NO adsorbed on Rh(111) precovered with 1.9 (EtCp) per nm² (1.57 nm² cell) was studied in r2SCAN+rVV10//rev-vdW-DF2 (remark: the same calculation in rev-vdW-DF2 missed its lab check on clean surfaces; the slab's lower magnetic state isn't used), where its E_ad (negative = bound) equals -2.89 eV.
Within RPBE//rev-vdW-DF2, CH3CH(CH3)NCCH2 adsorbed on Al/Cu-terminated η2-CuAl(001) (axes b < c < a) (remark: the same calculation in rev-vdW-DF2 missed its lab check) is found to have an E_ad (negative = bound) of -1.51 eV and a formation energy (gas-phase references: CH4, NH3, H2) of 5.27 eV.